First-principles data

CoSb2O3Br2, lead substitutional on antimony in a sheet, Pb doping level: 25% / HISS (remark: not the ground state) / calculated gap between filled and empty levels 2.516 eV / net spin moment of the cell 7 μB / largest spin moment on one atom 3.054 μB
Ga7P4Sb3 (Cm, no. 8), neutral antimony monovacancy (site 2 of 3), simulation box of 42 atoms / HSE / calculated gap between filled and empty levels 0.000 eV / largest spin moment on one atom 0.098 μB
double perovskite Sr2CoNbO6 (Fm-3m, no. 225), neutral strontium monovacancy, simulation box of 40 atoms / r²SCAN+rVV10 (remark: doubtful: the cells may be in different spin or electronic states, so their differences needn't come from the stated change) / calculated gap between filled and empty levels 0.000 eV
In4GaP2Sb3 (P1, no. 1), zinc substitutional on indium (site 1 of 4), 1 in every 16 substituted / vdW-DF-C09 / calculated gap between filled and empty levels 0.000 eV
yttrium orthovanadate (I4_1/amd, no. 141), calcium substitutional on vanadium, 1 in every 6 substituted / HSE / calculated gap between filled and empty levels 1.835 eV / net spin moment of the cell 1 μB / largest spin moment on one atom 0.680 μB
In7GaAsSb7 (Cm, no. 8) / HSE / calculated gap between filled and empty levels 0.049 eV
Cu2Ga2STe3 (C2, no. 5), cadmium substitutional on copper, 1 in every 8 substituted / DFT-LDA / calculated gap between filled and empty levels 0.000 eV
mercury telluride (F-43m, no. 216) / HSE / calculated gap between filled and empty levels 0.169 eV